Computed values

| formula | system | functional | remark | E_m of the substitutional F–Rh vacancy pair along [-101] [eV] | E_m of the substitutional F–Rh vacancy pair along [1-21] [eV] |
|---|---|---|---|---|---|
| F transport along the coincidence interface of Rh(111) with α-Al2O3(0001), Al-terminated | near-coincidence 3:1 cell, rotated through 30°, Al2O3 layer under -2.2% and -2.2% in-plane strain | DFT (r2SCAN) | this method missed its lab check; an idealized interface; the cell's two interfaces act on each other across the thin layer | 2.13 | 2.13 |